| Crystal | Space group | System | Functional | Reflectance R at λ = 270 nm [%] | Negative of the ratio of the real to the imaginary part of the permittivity at 270 nm | Color coordinate L* | a* value | b* | Chroma C* |
|---|---|---|---|---|---|---|---|---|---|
| Ga4BiSb3 | P-43m | wavelength: 270, thickness: 10 | r²SCAN+rVV10 | 56 | 0.49 | 71 | 2 | 3 | 3 |